| crystal | space group | system | method | quadrupole coupling eQVzz/h of ⁶⁹Ga [MHz] | net spin on the atom (in its Voronoi cell) [electrons] |
|---|---|---|---|---|---|
| wurtzite gallium nitride | P6$_3$mc | Ge substitutional on Ga adjacent to a Cd substitutional on Ga, charge +1, spin 1/2, about C1 symmetry, nucleus: Ga with 4 N at 1.92 to 1.97 Å, 1.94 Å from the atom with the most spin | PBEsol on HSE06 geometries | -12.6 | 0.000 |
| monoclinic gallium oxide | - | Cl substitutional on O adjacent to a Ca substitutional on Ga, charge +2, spin 1, on the Ga site with 4 O at a mean 1.84 Å and the O site with 3 Ga at a mean 1.91 Å, about C1 symmetry, nucleus: Ga with 4 O at 1.81 to 1.89 Å, 1.89 Å from the atom with the most spin | PBEsol on HSE06 geometries | 27.5 | -0.002 |